Crystal  Space group  Functional  d_NN(Mo–O) [Å]  d_NN(Bi–O) [Å]
MoBi2O6  Pbca  r2SCAN meta-GGA  1.88  2.20